First-principles data

Task: estimate the PBEsol ΔSCF on r2SCAN geometries result for Al on Ga's site in InGaZnO4 in P2/m (Ga and Zn ordered in rows, charge 0, atom: Zn with 5 O at 1.97 to 2.38 Å, 3.2 Å from the defect) (remark: such values missed their lab check, which had only other elements).
Answer: Zn 2p core-level binding energy shift from the defect-free crystal 0.04 eV